Simulation summary

crystal  space group  case  functional  remark  result
hydroxylated α-Al$_{2}$O$_{3}$(1$\bar{1}$02) surface with 4.1 terminal and 4.1 bridging OH groups per nm²  -  band of the bend of OH bonded to Al and Hf (the lower in wavenumber of 2 such; one mode per cell) at the reacting site after the step O-H* + HfCl4 → O-HfCl3* + HCl, supercell cross-section 1.2 nm²  PBEsol  not checked against measurements; the product may have lower forms  per-cell infrared absorption intensity for light polarized normal to the surface 50 km/mol
atomistic model 3 of SiO$_{2}$ on the (001) surface of silicon  -  Si atom (bonded to 1 H at 1.47 Å and 3 Si at 2.32 to 2.33 Å; bonded to the added H; 2.1 Å into the Si from the interface) at a Si vacancy with added 4 H (charge 0; 3.4 Å into the Si from the interface) in a stack  r²SCAN ΔSCF on HSE06 geometries  atoms' shifts narrowly missed their lab check; one small model of the interface; the frozen core made Si's shifts 12% too large in test molecules  Si 2p binding energy shift with respect to the average in the interior of defect-free silicon -0.17 eV
pristine W(110)  -  B atom (in B2H5; bonded to 3 H and B, and to 3 W of the surface) of the adsorbed product of the step B2H6 → H* + B2H5* (B2H6 dissociates at its B-H bond), adsorbed at a surface density of 0.88 × 10¹⁴ per cm²  PBEsol ΔSCF on r²SCAN+rVV10 geometries  not checked against measurements; the product may have lower forms  B 1s binding energy shift with respect to B bound to 4 H and another B in gaseous B$_{2}$H$_{6}$ (adsorbate-free surface's work function added) -2.18 eV
InP (indium monophosphide)  -  O–P defect pair (OP–PIn), charge +3, C3v symmetry, local vibrational mode: the 3rd highest of 5 found about its light atoms  HSE06 at r²SCAN's lattice  may lie within the host's longitudinal optical band  harmonic vibrational frequency (64-site supercell, single k-point) 369 1/cm
the aqueous cleavage of the Si-O bond of SiF3-OSiH3 (a cluster model of SiO2) by NH2OH (by its O)  -  3 further explicit waters, etchant at 1 mol/L, associative path  LC-ωPBE-D3(BJ)/SMD//B3LYP-D4  this method missed its lab check; the change with temperature is unreliable  log10 of the Eyring rate constant per bond (s⁻¹) at 80 °C and 1 M etchant 6.9
Pb on Se's site in free-standing monolayer 2H-MoSe2  -  -  HSE06  a lower bound, as the guest's own compounds aren't counted; not checked against measurements  energy of formation when neutral, molybdenum-rich, taking lead from its fcc crystal 1.40 eV; energy of formation when neutral, selenium-rich, taking lead from its fcc crystal 2.55 eV
cubic boron nitride  -  Co interstitial (Co$_{i}$), in the lowest-lying minimum on its diffusion path  HSE06  a rival form or path lies close; not checked against measurements  one third of the trace of the isotropic elastic dipole tensor, Tr(P)/3, in the +1 charge state with the Fermi energy at the valence-band edge (positive if the defect expands the lattice) 34.9 eV
ordered AlSb$_{0.5}$As$_{0.5}$  P$\bar{4}$m2  W interstitial (W$_{i}$), chemically ordered alloy  DD-RSH-CAM  a lower state may be missing; a further charge may be stable; this method missed its lab check  minimum stable charge q$_{min}$ 0.00 e
Ru(0001), with a full layer of H in fcc hollows  -  N atom (bonded to 2 H and C, and to Ru of the surface; donating an H bond to O) of intact adsorbed (3-aminopropyl)triethoxysilane, coverage 0.63 per nm²  r²SCAN on r²SCAN+rVV10 geometries  at best metastable, as a reacted form is lower  atoms-in-molecules (AIM) charge on N in the ground state -1.18 e; Bader atomic charge q(N) in the core-hole final state, hole charge counted -1.25 e; ΔN$_{Bader}$ of the adsorbate (core-hole state minus ground state, overestimates charge transfer) 0.37
H interstitial near where HfO$_{2}$ meets the (0001) face of GaN  -  a-HfO$_{2}$ on N-face GaN(000$\bar{1}$), interface 2, 4.6 Å into the a-HfO$_{2}$, 1 O neighbours for q = +1, 3 Hf for q = -1  r²SCAN  one site in one model; the H stays a proton, with its electrons on the stack's own atoms; not converged with the cell's size; the same calculation in HSE06 missed its lab check  effective correlation energy U (negative for negative-U behavior), charge state 0 -1.92 eV
elementary step BF$_{3}$* + * → BF$_{2}$* + F* on Ir(100)  -  -  r²SCAN+rVV10//rev-vdW-DF2  not checked against measurements  reaction energy with each species adsorbed separately 0.29 eV
Ru(chd)(CO)3 adsorbed on Al/Ru-terminated RuAl(110)  -  chd: 1,3-cyclohexadiene  rev-vdW-DF2  -  change in zero-point energy upon adsorption -0.05 eV; Bader net charge Q$_{ads}$ -2.09 e; work function shift on adsorption at 1 adsorbate per 1.77 nm² -0.34 eV; highest-frequency harmonic mode of the adsorbate 3109 1/cm